DFT results

[PBEsol] Mo4Nb (I4/m), hafnium-for-niobium substitution (HfNb), substitution level 1/5: ΔE_sub = 0.02 eV